Simulation summary

At the r2SCAN+rVV10 level, sphalerite-type Al0.67Sc0.33N with 2.08% Hf occupancy of the cation sites and 2.08% C occupancy of the anion sites (relaxed lattice parameters and positions (zero stress), one Al31Sc16HfCN47 SQS, no configurational averaging) (remark: not checked against measurements) shows a lattice constant a of 4.547 angstrom.
At the RPBE + transition-state theory with a kT/h prefactor level, the near-interface indium dangling bond (backed by two phosphorus atoms and one oxygen atom) in a stack of Al2O3 on indium-terminated InP(001) (0.4 Å into the InP from interface 2, the lower cation-terminated (001) face of InP against Al2O3, total charge 0, reaction: In-H + H2O → In-OH + H2) (remark: one path at one site in one model; an end point may not be fully relaxed; the path dips below its start; not checked against measurements) shows a common logarithm of the forward rate coefficient in s⁻¹, with zero-point correction, at 125 °C of 5.1 and a common logarithm of the forward rate coefficient in s⁻¹, with zero-point correction, at 400 °C of 8.5.
According to r²SCAN, N-site S complexed with Ga-site Sc in GaN (net charge +1 e) has a N Bader charge averaged over 3 atoms located 2.4 Å from the center of the defect of -1.66 e, a Ga Bader charge averaged over 3 atoms located 2.9 Å from the center of the defect of 1.55 e, a N Bader charge averaged over 4 atoms located 3.5 Å from the center of the defect of -1.60 e, a Bader charge on a single N atom at 3.7 Å from the defect centre of -1.66 e, a Ga Bader charge averaged over 3 atoms located 3.8 Å from the center of the defect of 1.59 e and a Bader charge on a single Ga atom at 5.7 Å from the defect centre of 1.61 e.
At the PW6B95-D3(BJ)//ωB97X-D3(BJ) level, the gas-phase formation of SiHBr3 and SiBr(CH3)3 from SiBr4 and SiH(CH3)3 via ligand exchange (remark: not checked against measurements) shows a 298 K activation enthalpy for the singlet channel measured from the separated-reactant asymptote of 146.1 kJ/mol.
At the HSE level, Nb on Hf's site next to Sn on Hf's site in monoclinic HfO2 (P21/c) (charge -2, spin 1/2, about C1 symmetry, nucleus: O with 1 Nb at 2.04 Å and 2 Hf at 2.07 to 2.13 Å, 2.04 Å from the atom with the most spin) shows an isotropic hyperfine interaction with the oxygen-17 nucleus of 3.33 MHz, a ¹⁷O anisotropic HFCC A_aniso (A∥ = A_iso + 2A_aniso) of -4.05 MHz, an electric quadrupole interaction constant eQV_zz/h of O-17 of 1.81 MHz, an EFG asymmetry parameter η of 0.87, a site spin magnetisation (Voronoi-cell integration) of 0.036 electrons and a N_p↑ − N_p↓ in the atom's PAW sphere of 0.007 electrons.
At the r²SCAN level, B diffusion along the Σ19 (116)[1-10] symmetric tilt grain boundary in bcc Mo (remark: this method missed its lab check) shows an energy penalty for substitutional occupancy by B relative to its most stable state there of 0.60 eV and an interstitial boron energy relative to the most stable boron state there of 0.00 eV.
At the r²SCAN level, a Zn atom (bonded to 4 O; 2.52 Å from the defect) at interstitial H (charge -1; as a hydroxyl; nearest metals Zn at 2.5 Å, In at 2.6 Å, In at 2.9 Å, In at 2.9 Å and In at 3.0 Å) in amorphous indium zinc oxide with an atomic In:Zn ratio of 5:1 (remark: not checked against measurements; a learned potential made the glass; it may ionize in a larger cell; metals trap two of the electrons, and in HSE06 such forms are almost never as stable as charge +1; without the cell's charged background, about 0.2 eV higher per unit of positive charge; with the core hole its sign may differ) shows a Zn 1s binding energy shift in the initial-state approximation, relative to the Zn mean in the pristine film of -0.16 eV and a Zn 1s binding energy shift without final-state effects, relative to the same atom in the absence of the defect of 0.29 eV.
At the binary-encounter-Bethe (BEB) theory on G0W0 levels//ωB97X-D3(BJ) level, gaseous PtI2 (name: platinum diiodide) (remark: not checked against measurements) shows a peak electron-impact total ionization cross section (TICS) of 17.6 Å² and an electron ionization (EI) cross-section peak energy of 58 eV.
At the level of a mean-field microkinetic model on rev-vdW-DF2 (worse than guessing on published processes), thermal ALD of Ir on Ir(100) from Ir(CH2CHCH2)3, then NH3 (doses: 10 Pa for 2 s then 100 Pa for 10 s, with 5 s purges) (remark: this model missed its lab check; the model has no sink for the precursor's carbon, so any that stays limits growth; saturation is unsure, as dense layers rebuild the surface; rests on which adsorbates are assumed to crowd each other; the precursor may go on decomposing, so the real window may end far lower; the film may be impure) shows a low-temperature edge of the ALD window for temperatures scanned from 50 to 400 °C of 375 °C.
At the r²SCAN level, Mo substituting for Ir at the Σ5 (310)[001] symmetric tilt grain boundary in IrAl with the CsCl structure (Γ = 1/0.85 atoms/nm²) (remark: not checked against measurements) shows a Δ(2γ_int) per solute atom in the Rice-Wang model, solute in the as-cleaved position (negative = embrittling) of 1.10 eV, a segregation-induced change in ideal work of fracture per unit area, solute staying at its as-cleaved site of 0.21 J/m^2 and a surface binding energy of the solute with respect to a substitutional site in bulk IrAl, solute left in place on cleavage, negative for binding of 1.07 eV.
At the RPBE//r2SCAN+rVV10 level, the reaction O-H* + Cu(hfac)(vtms) → O-Cu(vtms)* + Hhfac (first ligand exchange; vtms = vinyltrimethylsilane) on hydroxylated α-Al2O3(0001), with 15.3 bridging OH per nm² (1.37 nm² cell) (remark: not checked against measurements) shows a pre-reaction adsorption energy (negative = energetically favorable) of 0.73 eV, a reaction energy from separated reactants to separated products of 1.29 eV, an energy of reaction ΔE_r at the most favourable site studied (reactants and products both separated) of 1.15 eV, a net energy change for adsorption plus surface reaction, starting from separated reactants and excluding product desorption of 1.95 eV and a desorption energy E_des of the gaseous product of -0.66 eV.
According to r²SCAN, a B interstitial in GaP (minimum-energy geometry along the jump path) (remark: a rival form or path lies close; not checked against measurements) has a relaxation volume in charge state -1 with the Fermi level at the valence band maximum of 10.8 Å^3 and a V_rel (q = -1, E_F = CBM) of 13.8 Å^3.
According to optB88-vdW//rev-vdW-DF2, SiH2Cl2* → SiHCl2* + H* on the Si-terminated TaSi2(10-12) surface with 7.9 CH3O/nm² preadsorbed (in-plane cell area 1.53 nm²) (remark: the same calculation in rev-vdW-DF2 missed its lab check on clean surfaces' barriers; the surface itself rearranges; the layer rearranges into a lower form than its reference; an adsorbed state may be short-lived; it may split as it lands; the layer has a lower arrangement that the search missed; counts from the reactant's rearranged layer; the top may be too high, as its layer is in a higher form than the reactant's; the search may have missed a lower arrangement of the layer; may include a further rebuilding of the surface; the barrier may be too low, as DFT didn't follow the whole path) has a reaction barrier measured from the adsorbed reactant of 0.75 eV.
According to LAK on r2SCAN geometries, an O atom (bonded to 5 In; to 4 In without the defect; 2.71 Å from the defect) at interstitial H (charge -1; as H on metal; nearest metals In at 1.8 Å, In at 1.9 Å, In at 2.9 Å, In at 3.2 Å and In at 3.3 Å) in amorphous indium gallium oxide with an atomic In:Ga ratio of 3:1 (remark: such values missed their lab check; a learned potential made the glass; usually not the lowest form at this charge) has a ¹⁷O NMR quadrupolar coupling parameter C_Q of -1.88 MHz.
According to r²SCAN, cleavage on the (111) plane of MgO (Fm-3m) (cut between atomic planes 1.21 Å apart, with O outermost on one side and Mg on the other) (remark: on a k-mesh that may miss the band edges) has a computed E_g (rigid opening δ = 1.4 Å) of 0.00 eV, a computed E_g (rigid opening δ = 1.9 Å) of 0.00 eV, a computed E_g (rigid opening δ = 2.6 Å) of 0.00 eV and a computed E_g (rigid opening δ = 3.6 Å) of 0.00 eV.
At the RPBE//r2SCAN+rVV10 level, the removal of one surface atom as AlO(g) on O-covered RuAl(110) at a coverage of 12.0 O atoms/nm², starting from the clean surface (surface area of 1.00 nm² per cell) (remark: not checked against measurements; a rebuilt layer, which a real surface needn't reach; an upper bound; r2SCAN+rVV10's magnetism here may be an artefact) shows a removal energy of the most easily removed site found, with surface species providing any ligands of 5.51 eV.
According to rev-vdW-DF2, c-C(CHCHO)CHCHCHCH/Rh(100) (remark: this method missed its lab check) has an adsorption energy ΔE_ads (exothermic negative) of -4.91 eV and a formation energy w.r.t. H2O(g) + CH4(g) + H2(g) of 5.23 eV.
At the RPBE//rev-vdW-DF2 level, the elementary step CH3C(CH3)N* → CH3C(CH2)N* + H* on the Al/Cu-terminated η2-CuAl(001) surface, with cell axes ordered b < c < a shows a reaction barrier measured from the adsorbed reactant of 1.35 eV.
At the LAK on r2SCAN geometries level, an H atom (neighbours Zn at 1.67 Å (which has 3 O), In at 1.83 Å (4 O); nearest O at 2.32 and 2.72 Å) at an O vacancy with one H 3.4 Å away (charge 0; as H on metal; the missing O was bonded to 3 In and 1 Zn; the metals nearest to the vacant site are Ga at 1.7 Å, In at 1.8 Å, In at 2.3 Å, Zn at 2.9 Å and In at 3.6 Å) in amorphous In-Ga-Zn oxide (In:Ga:Zn = 2:1:1) (remark: a learned potential made the glass; this form is never the stable one in HSE06) shows an atomic s spin population ρ_s in the PAW sphere of 0.002 electrons.
At the r2SCAN+rVV10 level, Zn and Zr co-doped wurtzite GaN (8.33% and 8.33% of cation sites, respectively) (film orientation (0001), biaxial strain -2%, one Ga40Zn4Zr4N48 SQS, switching path: uniform, via layered hexagonal) shows an average anion displacement relative to the cations of 1.328 angstrom and an effective charge of an anion over its travel of -2.91 e.
According to HSE, Al-site Hf complexed with an O monovacancy in rhombohedral LaAlO3 (minimum-energy configuration at every charge state) (remark: rough, as the host's stress is far from linear; the supercell may bias an open shell's anisotropy; not checked against measurements) has a shift of the defect formation energy on -1.5% hydrostatic volume change, q = -1, Fermi level pinned at the valence band maximum of 254 meV, a shift of the defect formation energy on +1.5% hydrostatic volume change, q = -1, Fermi level pinned at the valence band maximum of -251 meV and a formation energy at +2% (001) biaxial strain relative to the unstrained crystal, charge state -1, Fermi level at the valence band maximum of -643 meV.
According to r2SCAN ΔSCF on r2SCAN+rVV10 geometries, a C atom (bonded to 3 H and Pt; C-Pt 2.05 Å) of intact adsorbed Pt(MeCp)Me3 on adsorbate-free Si(100) with buckled Si-Si dimers in a p(2×2) arrangement (at a coverage of 0.85/nm²) (remark: its lab check passed, but had no case like this; partly dissociated, with a bond stretched by over 18%; at best metastable, as a reacted form is lower) has a binding energy E_b of the carbon 1s level with respect to the vacuum level of the surface without adsorbates (calibrated to one measured line) of 288.76 eV.
At the PBEsol ΔSCF on r2SCAN+rVV10 geometries level, an O atom (bonded to O and 3 Zr of the surface) of adsorbed atomic O on OH-terminated m-ZrO2(-111) (4.5 bridging OH nm⁻²) (at a coverage of 0.75/nm²) (remark: its lab check passed, but had no case like this; a bond of the surface opens; less sure, as electrons probably drifted into a level that the hole pulls down) shows a binding energy E_b of the oxygen 1s level with respect to the vacuum level of the surface without adsorbates (calibrated to one measured line) of 537.15 eV and a XPS chemical shift of O 1s from the substrate component of 2.32 eV.
At the r2SCAN on r2SCAN+rVV10 geometries level, a Cl atom (bonded to 3 Co of the surface; one of 2 alike) of reacted WCl6 (split into Cl4W (on Co) and 2 × Cl (on Co)) on clean Co(0001) surface (at a coverage of 1.19/nm²) (remark: other products may be lower) shows a Bader effective charge of chlorine in the ground state of -0.53 e, a net Bader charge of the core-ionized chlorine atom, core-hole charge included of -0.04 e and a Bader electron gain ΔN of the adsorbate in response to core ionization (overestimates the transferred charge) of 0.64.
At the r²SCAN level, an O atom (bonded to 1 In and 2 Ga; 3.44 Å from the defect) at an O vacancy holding one H (charge -1; as H on metal; the missing O was bonded to 3 Ga; nearest metals Ga at 1.7 Å, Ga at 1.7 Å, Ga at 1.7 Å, Ga at 3.5 Å and Ga at 3.7 Å) in amorphous indium gallium zinc oxide with an atomic ratio of In:Ga:Zn = 1:4:1 (remark: not checked against measurements; a learned potential made the glass; metals trap two of the electrons, and in HSE06 such forms are almost never as stable as charge +1; without the cell's charged background, about 0.2 eV higher per unit of positive charge; with the core hole its sign may differ) shows an O 1s binding energy shift in the initial-state approximation, relative to the O mean in the pristine film of -0.34 eV and an O 1s binding energy shift without final-state effects, relative to the same atom in the absence of the defect of 0.15 eV.
According to RPBE//r2SCAN+rVV10, the reaction Si2Cl6(g) → SiCl3* + SiCl3* (dissociative adsorption) at the two atoms of one dimer (bare Ge and bare Ge) on otherwise H-covered Ge(001)-2×1 (2.56 nm² cell) (remark: not checked against measurements) has a ΔE_ads before reaction (negative if bound) of 0.67 eV.
At the r²SCAN level, an O atom (bonded to 2 In and 2 Zn; 3.29 Å from the defect) at an O vacancy with one H 2.6 Å away (charge -1; as H on metal; the missing O was bonded to 2 In and 1 Zn; the metals nearest to the vacant site are Zn at 1.7 Å, In at 1.7 Å, In at 1.9 Å, In at 3.2 Å and Zn at 3.7 Å) in amorphous indium zinc oxide with an atomic In:Zn ratio of 1:2 (remark: not checked against measurements; a learned potential made the glass; metals trap two of the electrons, and in HSE06 such forms are almost never as stable as charge +1; without the cell's charged background, about 0.2 eV higher per unit of positive charge; with the core hole its sign may differ) shows an O 1s binding energy shift in the initial-state approximation, relative to the O mean in the pristine film of 0.06 eV and an O 1s binding energy shift without final-state effects, relative to the same atom in the absence of the defect of -0.31 eV.
According to r²SCAN, Be-site B in wurtzite BeO (net charge -3 e) (remark: such values missed their lab check, which had only other elements; functionals differ on Be's initial-state shifts) has an initial-state Be 1s BE shift vs. pristine bulk (one atom, 2.6 Å from defect center) of -1.95 eV, an initial-state Be 1s BE shift vs. pristine bulk (one atom, 3.0 Å from defect center) of -1.58 eV and an initial-state Be 1s BE shift vs. pristine bulk (one atom, 3.2 Å from defect center) of -1.88 eV.
At the LAK on r2SCAN geometries level, an In atom (bonded to 5 O; 3.88 Å from the defect) at interstitial H (charge -1; as H on metal; nearest metals Zn at 1.8 Å, In at 1.9 Å, In at 2.9 Å, In at 3.3 Å and In at 3.4 Å) in amorphous indium gallium zinc oxide with an atomic ratio of In:Ga:Zn = 10:1:1 (remark: such values missed their lab check, which had only other elements; a learned potential made the glass; the structure isn't a minimum in HSE06; usually not the lowest form at this charge) shows a ¹¹⁵In NQCC (C_Q) of 185 MHz.
According to r²SCAN, N on O's site near the interface of amorphous Al2O3 on amorphous InGaZn4O7 (2.2 Å into the amorphous InGaZn4O7 from interface 1) (remark: one site in one model; the glass itself may hold the carrier; the same calculation in HSE06 missed its lab check) has a 0/-1 CTL referenced to the VBM of amorphous InGaZn4O7 of 1.02 eV.
According to LAK on r2SCAN geometries, a Zn atom (bonded to 4 O; 1.72 Å from the defect) at an O vacancy (charge +2; the missing O was bonded to 1 Ga and 3 Zn; nearest metals Zn at 1.7 Å, Zn at 2.4 Å, Ga at 2.4 Å, Zn at 3.0 Å and Ga at 3.3 Å) in amorphous indium gallium zinc oxide with an atomic ratio of In:Ga:Zn = 1:1:2 (remark: such values missed their lab check; a learned potential made the glass; includes a lasting rearrangement of the glass) has a ⁶⁷Zn NQCC (C_Q) of -18.9 MHz.
According to r²SCAN, Si-site Ga complexed with Si-site Zr in alpha-quartz SiO2 (spin magnetic moments of 2 and 1 μB in charge states +1 and 0, respectively, metastable in charge state 0) (remark: it has rearranged away from the named sites; the same atoms are lower as another defect; one vibration describes it poorly; one charge would lose its carrier to a band; such values missed their lab check) has an effective phonon energy ħΩ in charge state +1, along the +1/0 configuration coordinate of 30 meV, a Huang–Rhys factor in charge state 0, starting from the geometry of charge state +1 of 73, an effective phonon energy ħΩ in charge state 0, along the +1/0 configuration coordinate of 34 meV and a luminescence band width at 0 K for capture of an electron by the defect with charge +1 of 0.49 eV.